First-principles data

InCrO4 in P-3m1, no. 164 by hybrid DFT (HSE06) -> average electron effective mass 2.90 m₀
ordered Hf3Ge0.5Si0.5 in Pm-3, no. 200 by DFT (LDA) -> volume 18.5 Å^3/atom
alpha-CF4 in C2/c, no. 15, under an applied pressure of 3 GPa by HSE06+D3 -> calculated direct band gap 12.52 eV
Ni2HfSi2 in I4/mmm, no. 139, uniaxially strained by +1.5% along [100] by DFT (LDA) -> electronic density of states near the Fermi level (within about 0.2 eV) 0.505 states/eV per atom
Sr3Au2Sn3Pb in P1, P1 order with 50% unlike pairs by optB88-vdW (remark: doubtful: it includes the strain energy of another functional's geometry) -> formation enthalpy -0.56 eV atom⁻¹
FrLiHgTe2 in I-4m2 by PET-MAD-S 1.6 (machine-learned potential) -> Hill shear modulus 12.39 GPa, polycrystalline Young's modulus (Hill) 31.16 GPa, elastic stiffness constant C11 42.88 GPa, elastic stiffness constant C12 5.96 GPa, elastic stiffness constant C13 14.35 GPa, elastic stiffness constant C33 38.17 GPa
Be2Hg2MgTe5 in R3m, no. 160 by DFT (r2SCAN) -> calculated direct band gap 0.943 eV
MgPb2S3 in I4/mmm, no. 139 by DFT (PBEsol) -> average electron effective mass 0.19 m₀
Cu9Pd2Pt in I4/mmm, no. 139, I4/mmm-type order, 56% pairs of dissimilar atoms by DFT (r2SCAN) -> volume 12.5 Å^3/atom
NiRuW2 in P4/mmm, no. 123 by r²SCAN-L -> volume 14.1 Å^3/atom
ordered Sn0.25Ge0.75 in P-4m2, no. 115 by DFT (LDA) -> lowest Γ-point phonon frequency excluding acoustic modes (imaginary reported as negative) 59.20 cm⁻¹
SrB2S4 in Cccm, no. 66 by BEEF-vdW -> Hill shear modulus 25.55 GPa, polycrystalline Young's modulus (Hill) 63.85 GPa, relative energy vs. the R-3 polymorph 4.49 meV per atom, ν (Hill average) 0.250, longitudinal sound speed in the polycrystalline material 5.219 km s⁻¹
Ir2CrGe in Fm-3m, no. 225 by PET-OMat-S (machine-learned potential) (remark: doubtful: the cell is unstable against strain in DFT) -> elastic stiffness constant C11 63.73 GPa, elastic stiffness constant C12 270.9 GPa, elastic stiffness constant C44 46.71 GPa
La3Si2C2 in I4/mmm, no. 139 by DFT (PBEsol) -> electronic density of states near the Fermi level (within about 0.2 eV) 0.703 states/eV per atom, Hill shear modulus 36.99 GPa, polycrystalline Young's modulus (Hill) 95.93 GPa, elastic stiffness constant C11 127.9 GPa, elastic stiffness constant C12 80.18 GPa, elastic stiffness constant C13 39.86 GPa
fcc NpH2, biaxial ε_∥ = +1.6%, (001) plane by rVV10 (remark: not the ground state) -> electronic density of states near the Fermi level (within about 0.2 eV) 1.279 states/eV per atom, Fermi velocity averaged over the Fermi surface 1.398 10⁵ m/s, spin polarisation of the electronic states near the Fermi level 70.69 %, maximum atom-resolved spin moment 3.094 μ_B, strain energy E_s 1.621 meV per atom, average in-plane stress (σ_xx + σ_yy)/2 (tensile > 0) 1.231 GPa
Rb3ReH6 in Fm-3m by BLYP -> total magnetic moment per atom 0.20 μ_B/atom
Hg3PI3 in Pm, no. 6, with the lattice vectors of Hg3AsI3 by DFT (PBEsol) -> calculated direct band gap 0.511 eV
ordered Hg0.5Zn0.5Se in Cm, no. 8, uniaxially strained by -1.5% along [11-20] by DFT (r2SCAN) -> calculated direct band gap 0.170 eV
L12 AgPt3, uniaxially strained by +1% along [110] by DFT (r2SCAN) -> Fermi velocity averaged over the Fermi surface 4.318 10⁵ m/s, strain energy E_s 0.848 meV per atom, tension-positive uniaxial stress 1.600 GPa
chalcopyrite AlCuSe2 in I-42d, no. 122, biaxial ε_∥ = -1.5%, (100) plane by DD-r²SCANH -> calculated direct band gap 2.419 eV; vs measured: unstrained AlCuSe2 (chalcopyrite, I-42d): band gap = 2.65 eV (110 K)
VNb3O10 in P1, no. 1 by DFT (PBEsol) -> volume 11.5 Å^3/atom
SnMg2S4 in I-42m, no. 121 by DFT (LDA) -> calculated bandgap energy 2.08 eV; vs measured: SnMg2S4 (orthorhombic, Pnma): band gap = 2.05 eV (approximate)
Fe3Ta2Ti in P4/mmm, no. 123 by DFT (LDA) -> electronic density of states near the Fermi level (within about 0.2 eV) 0.863 states/eV per atom, spin polarisation of the electronic states near the Fermi level 58.34 %, Hill shear modulus 71.68 GPa, polycrystalline Young's modulus (Hill) 195.9 GPa, elastic stiffness constant C11 340.1 GPa, elastic stiffness constant C12 185.7 GPa
CsNa2TaTeSe3 in Cm by LAK -> calculated bandgap energy 2.18 eV
MnAlPb in P4/nmm by DFT (PBEsol) -> B_0 79 GPa
InAl3Cu2Ag in Amm2, no. 38 by PET-OMAD-S (machine-learned potential) -> formation enthalpy 0.01 eV atom⁻¹
GaPtZrLi in F-43m, no. 216 by hybrid DFT (HSE06) -> formation enthalpy -1.00 eV atom⁻¹
CoPbBaGe2 in I4mm, no. 107 by DFT (LDA) -> volume 21.2 Å^3/atom
SrGaTaO5 in C2/c, -1.5% uniaxial strain along [010] by hybrid DFT (HSE06) -> calculated direct band gap 5.330 eV, strain energy E_s 2.137 meV per atom, tension-positive uniaxial stress -3.185 GPa
AlFeOsTi in F-43m, no. 216, biaxial ε_∥ = +3.6%, (001) plane by DFT (LDA) -> orbital magnetic moment of the most magnetic element 0.053 μ_B, strain energy E_s 35.51 meV per atom, average in-plane stress (σ_xx + σ_yy)/2 (tensile > 0) 12.15 GPa
Pt2Pd3Si4 in P3m1 by PET-OMat-S (machine-learned potential) -> volume 16.4 Å^3/atom
As2S2Se in R-3m, no. 166 by PET-MAD-S 1.6+D3(BJ) (machine-learned potential) -> volume 21.1 Å^3/atom